DFT results

Q: What does DFT-PBE give for TaNbO<sub>5</sub> (space group P1, triclinic) (remark: doubtful)?
A: The m<sub>e</sub>* is 2.31 m_0.